| formula | symmetry | case | functional | remark | result |
|---|---|---|---|---|---|
| 4-cation-layer rutile (P42/mnm) TiO$_2$(110) slab in vacuum | - | nothing adsorbed on either face | HSE06 on r2SCAN+rVV10 geometries | this method missed its lab check; the k-mesh can miss a band edge | ionisation energy (from the bulk band edge, mean of both faces) 8.21 eV |
| two-atom system of uncharged Mn and Ga in free space | - | lowest electronic state obtained, classical binary collision, repulsive part of the potential only, energy in the centre-of-mass frame | scalar-relativistic r2SCAN | not checked against measurements | momentum-transfer cross section (at 100 eV) 3.58 Å²; momentum-transfer cross section (at 300 eV) 2.17 Å²; momentum-transfer cross section (at 1000 eV) 1.12 Å²; momentum-transfer cross section (at 3000 eV) 0.578 Å² |
| Mo-Al compound Mo$_3$Al | Pm$\bar{3}$n | randomly distributed Al_Mo substitutional defects, 3.1 defects per 100 lattice sites, i.e. 4% of the Mo sublattice | GGA-PBEsol | - | typical distance from Al to the nearest Al 4.23 Å; typical distance from Al to the nearest Mo 2.73 Å; typical distance from Mo to the nearest Mo 2.45 Å |
| N on O's site in amorphous In-Ga oxide (In:Ga = 1:5) | - | at an O site originally bonded to Ga at 1.82 Å, Ga at 1.85 Å, In at 2.13 Å, Fermi level at the conduction band minimum, against ½N2 and ½O2 | r²SCAN | a learned potential made the glass; not checked against measurements, and a related check on crystals missed; one site in one model | formation energy (charge +1) 6.06 eV; formation energy (charge -1) 3.87 eV |
| Si(100)-(2×1)-H with singly H-terminated dimer atoms | - | reaction Si-H* + ZrCp(NMe2)3 → Si-Zr(C5H5)(NMe2)2* + HNMe2 (ligand exchange on a hydrogen-ended surface), 1.18 nm² surface cell | transition-state theory on HSE06-D3(BJ)//r2SCAN+rVV10 | not checked against measurements; a lower path may exist | log10 of the rate constant of crossing the barrier in s⁻¹ (from the adsorbed state, 100 °C) 5.7; log10 of the rate constant of crossing the barrier in s⁻¹ (from the adsorbed state, 200 °C) 7.1; log10 of the rate constant of crossing the barrier in s⁻¹ (from the adsorbed state, 300 °C) 8.0; log10 of the rate constant of crossing the barrier in s⁻¹ (from the adsorbed state, 400 °C) 8.7 |
| Pca2₁ HfO$_2$ with 3.12% Sn on the cation sites | - | stress-free, Hf$_{31}$SnO$_{64}$ SQS supercell, one configuration | LDA | - | mean static permittivity (at fixed strain) 21.0; static permittivity along the long axis a (at fixed strain) 18.9; static permittivity along b (at fixed strain) 23.2; static permittivity along the polar axis c (at fixed strain) 21.0 |
| Li-Hg compound LiHg$_3$ | P6$_3$/mmc | at the r2SCAN equilibrium geometry | r2SCAN + spin-orbit coupling | - | product ρλ of resistivity and mean free path (constant mean free path, along a) 15.4 ×10⁻¹⁶ Ω m²; product ρλ of resistivity and mean free path (constant mean free path, along c) 11.0 ×10⁻¹⁶ Ω m²; product ρλ of resistivity and mean free path (constant mean free path, from the conductivity's mean over directions) 13.6 ×10⁻¹⁶ Ω m² |
| gaseous ZnMe2(PH3) | - | name: dimethyl(phosphine)zinc | binary-encounter-Bethe (BEB) theory on Hartree-Fock orbitals with an ωB97M-V threshold | not checked against measurements | peak total electron-impact ionization cross section 13.9 Å²; electron energy at the peak of the ionization cross section 70 eV |
| heavily aluminum-doped 4H-SiC (P6_3mc) with 1.56% silicon-site substitution (7.6×10²⁰ cm⁻³) | - | neutral dopant in a periodic supercell, hexagonal site with 4 C neighbors, undoped r2SCAN lattice parameters, 3m site symmetry, without SOC | HSE06 on r2SCAN geometries | not checked against measurements; another form is close in energy, and other methods may prefer it | Fermi level below the valence band edge (undoped host with as many holes in jellium) 0.149 eV |
| a-WO$_3$ with 4.1 OH/nm² (W native oxide model) | - | inhibitor layer of butanethiol (bound by BuSH + OH* → C4H9S* + H2O), 1.46 nm² supercell | ωB97M-V//r2SCAN+rVV10 | r2SCAN+rVV10 missed its lab check on layers' densities and losses; one patch of a glass that a learned potential made; this layer may not form | reaction energy per added molecule (from 0 to 0.7 per nm²) -0.11 eV; reaction energy per added molecule (from 0.7 to 1.4 per nm²) 0.12 eV; reaction energy per added molecule (from 1.4 to 2 per nm²) 0.10 eV; reaction energy per added molecule (from 2 to 2.7 per nm²) 0.30 eV; reaction energy per added molecule (from 2.7 to 3.4 per nm²) 0.36 eV |
| amorphous SiO2 with 4.1 OH per nm², carrying the product of O-H* + Mo(cht)(CO)3 → O-Mo(CO)3(cht·H)* | - | reaction Mo(CO)3(cht·H)* + H2 → MoH(CO)3* + cht·H2, 1.45 nm² surface unit cell, gas-phase pressure of 10 Pa | transition-state theory on r2SCAN+rVV10 | not checked against measurements; one patch of a glass that a learned potential made; the slab has a lower form | log10 of the rate constant of desorption of the gaseous product in s⁻¹ (250 °C) 8.5; log10 of the reaction probability per collision (250 °C) -13.2 |
| wurtzite-structure AlN containing 12.5 at.% magnesium and 12.5 at.% zirconium relative to total cations | - | stress-free, Al$_{36}$Mg$_6$Zr$_6$N$_{48}$ SQS supercell, one configuration | LDA | - | longitudinal sound speed along c at open circuit 8.91 km/s |
| 4H-polytype SiC, (000$\bar{1}$) surface with bilayer steps, remaining dangling bonds terminated by H | - | reaction SiH2(g) → SiH2* (addition to dangling bonds; the Si atom bridges the two sites) at two neighbouring atoms of a step's edge (bare Si and bare Si), 2.62 nm² surface cell | HSE06-D3(BJ)//r2SCAN+rVV10 | r2SCAN+rVV10 missed its lab check on barriers; a spin crossing wasn't calculated; the saddle may be that of another motion | activation barrier (from the adsorbed state) 0.02 eV; reverse barrier 1.63 eV |
| dissociative attachment process e + WH$_6$ → H + WH$_5$⁻ in the gas phase | - | - | B2GP-PLYP-D3(BJ)//ωB97X-D3(BJ) | not checked against measurements | thermochemical threshold energy at 0 K 1.39 eV |
| aqueous acid attack by H$_3$O⁺ on cluster-modeled Y$_2$O$_3$ (Y(OH)F(H$_2$O)-OY(OH)$_2$(H$_2$O)) with hydrolytic Y-O bond rupture | - | reactants plus 3 explicit H2O, etchant conc. 1 M, hydrolysis route | LC-ωPBE-D3(BJ)/SMD//B3LYP-D4 | this method missed its lab check; the metal has fewer neighbors than in many solids, so may react far more easily than its film; the metal may hold too few waters; ωB97M-V's barriers on metals are below measured ones; forms with a further bridge, which can be much lower, were left out | Gibbs energy barrier at 25 °C (largest rise from the reactants or any minimum reached first) 45.8 kJ/mol; log10 of the Eyring rate per bond in s⁻¹ (25 °C, 1 mol/L of etchant) 4.8 |
| H interstitial in amorphous Ga-Zn-O (Ga:Zn = 1:5) | - | structure 1, 150 atoms per cell, E$_F$ = E$_C$, μ = ½E(H$_2$) | HSE | a learned potential made the glass; not checked against measurements | formation energy at the most stable site (charge +1) -0.89 eV; formation energy at the most stable site (charge -1, counting only the hydride at -1) 0.04 eV |
| atomic Cl adsorbed on Si-terminated CoSi2(111) precovered with 8.1 Cl per nm² | - | surface cell area 1.12 nm² | rev-vdW-DF2 | the surface itself rearranges | net Bader charge on the adsorbate -0.62 e; work function change on adsorption -0.08 eV; highest harmonic wavenumber of the adsorbate 327 cm-1 |
| gas-phase dissociative ionization e⁻ + GeH2(NMe2) → GeH(NMe2)⁺ + H + 2 e⁻ | - | - | ωB97M-V//ωB97X-D3(BJ) | not checked against measurements | thermochemical threshold energy at 0 K 9.97 eV |
| CuAl$_2$ (copper dialuminide) | I4/mcm | Ga on the Al site (GaAl), chemical potentials bounded by the elemental phases or spontaneous vacancy formation, competing compounds not considered | r²SCAN | not checked against measurements | solution energy (Cu-rich, Ga from bulk Ga) -0.01 eV; solution energy (Al-rich, Ga from bulk Ga) 0.23 eV |
| bare W(110) | - | MoOCl4 adsorbed on a full inhibitor layer of butanal (bound by butanal → C4H7O* + ½ H2; 4.0 per nm²), less one molecule per cell,, 1.48 nm² cell | rev-vdW-DF2//r2SCAN+rVV10 | not checked against measurements | molecular adsorption energy (negative if bound) -3.23 eV |
| gas-phase ion-pair formation e⁻ + Ir(MeCp)(CO) → Ir(MeCp)⁻ + CO⁺ + e⁻ | - | - | PBE0-D3(BJ)//ωB97X-D3(BJ) | not checked against measurements; a ground state's spin is unsure | thermochemical threshold energy at 0 K 16.07 eV |
| bare C54 TiSi$_2$(001) surface | - | reaction HfCl4 → HfCl3* + Cl* at a full inhibitor layer of ethanol (bound by EtOH → C2H5O* + H*; 5.1 per nm²), 1.57 nm² surface unit cell, gas-phase pressure of 10 Pa | transition-state theory on rev-vdW-DF2//r2SCAN+rVV10 | not checked against measurements; from a constrained structure, not a true saddle; the inhibitors move aside, over an unknown barrier; the slab has a lower form; the top may be a constrained point on the way into the layer; with estimated vibrations | log10 of the rate constant of the reaction from the adsorbed state in s⁻¹ (250 °C) 5.5 |
| Ge-terminated Si(001)-(2×1), clean apart from the reaction site, with Ge as the top atomic layer | - | reaction SiHCl* → SiH* + Cl* (decomposition of an adsorbed fragment; the group's Cl moves to a surface Ge atom that is three or more bonds from its site) bridging neighbouring atoms of two dimers in one row (Ge and Ge), 2.36 nm² surface cell | r2SCAN+rVV10 | a state with two lone dangling bonds may have a lower, spin-polarized form; the initial surface has a lower form | zero-point correction to the reaction energy -0.02 eV |
| polar AbA BcB configuration of parallel bilayer MoS$_2$ | - | 0.5 GPa out-of-plane compression, bottom-to-top site notation, anions capitalized | HSE06 on r2SCAN+rVV10 geometries | not checked against measurements | valence band maximum relative to the vacuum above (at Γ) -5.942 eV; share of the valence band maximum on layer 1 from the bottom 47 %; share of the valence band maximum on layer 2 from the bottom 53 %; conduction band minimum relative to the vacuum above (at K) -4.280 eV; share of the conduction band minimum on layer 1 from the bottom 100 %; share of the conduction band minimum on layer 2 from the bottom 0.00 % |
| clean GaN(10-10) | - | reaction Al (adatom) + Ga (top layer) → Al (top layer) + Ga (adatom) (an adatom's exchange into the top layer), 1.32 nm² cell | r2SCAN+rVV10 | not checked against measurements | activation barrier 1.08 eV; reverse barrier 2.76 eV |
| H interstitial in amorphous Ga-Zn-O (Ga:Zn = 5:1) | - | structure 1, 174 atoms per cell, E$_F$ = E$_C$, μ = ½E(H$_2$) | HISS | a learned potential made the glass; not checked against measurements | formation energy at the most stable site (charge +1) -0.30 eV; formation energy at the most stable site (charge -1, counting only the hydride at -1) -0.16 eV |
| two-atom system of uncharged V and Sr in free space | - | lowest state found, referenced to the free atoms | scalar-relativistic Hartree-Fock | not checked against measurements | interaction energy (1.2 Å apart) 58.71 eV; interaction energy (1.3 Å apart) 40.26 eV; interaction energy (1.4 Å apart) 28.06 eV; interaction energy (1.5 Å apart) 19.83 eV; interaction energy (1.6 Å apart) 14.20 eV; interaction energy (1.8 Å apart) 7.806 eV |
| H$_2$S adsorbed at the bare (110) facet of In$_{0.5}$Ga$_{0.5}$As | - | adsorbed as the whole molecule, 0.69 per square nanometre | HSE06-D3//r2SCAN+rVV10 | the same calculation in r2SCAN+rVV10 missed its lab check; the alloy is an ordered stand-in | adsorption energy (negative if bound) -0.92 eV |
| two-atom system of uncharged K and Tc in free space | - | lowest state found, referenced to the free atoms | scalar-relativistic MP2 | not checked against measurements | interaction energy (0.7 Å apart) 511.7 eV; interaction energy (0.8 Å apart) 308.6 eV; interaction energy (0.9 Å apart) 187.3 eV; interaction energy (1 Å apart) 118.4 eV; interaction energy (1.1 Å apart) 76.16 eV; interaction energy (1.2 Å apart) 50.04 eV |
| cleavage of the BCl(OH)–OH bond in gas-phase BCl(OH)$_2$ | - | - | ωB97M-V//ωB97X-D3(BJ) | not checked against measurements | bond dissociation energy at 0 K 6.34 eV |
| two-atom system of uncharged He and Ne in free space | - | lowest state found, referenced to the free atoms | scalar-relativistic r2SCAN | this method missed its lab check on noble gases' repulsion below 80 eV | interaction energy (0.6 Å apart) 43.91 eV; interaction energy (0.7 Å apart) 31.59 eV; interaction energy (0.8 Å apart) 22.38 eV; interaction energy (0.9 Å apart) 15.38 eV; interaction energy (1 Å apart) 10.33 eV; interaction energy (1.1 Å apart) 6.848 eV |
| perovskite SrTiO$_3$:Al,Nb (1 Al_Ti + 1 Nb_Ti per 4 f.u.) | - | most stable configuration found, fully relaxed, P4/m symmetry, pseudocubic a ≤ b ≤ c | LDA | the same calculation in r2SCAN+rVV10 missed its lab check; omits the quantum motion that keeps real SrTiO3 non-polar | soft-mode frequency along a 103 cm-1; soft-mode frequency along b 103 cm-1; soft-mode frequency along c 117 cm-1; soft-mode share of the ionic permittivity along a 0.25; soft-mode share of the ionic permittivity along b 0.25; soft-mode share of the ionic permittivity along c 0.80 |